Calculated properties

Within DFT-PBEsol, Co replacing Ni in L21 VNi2Al (1 in 16) (remark: doubtful) is found to have a total spin magnetic moment of the cell of 1.703 μ_B.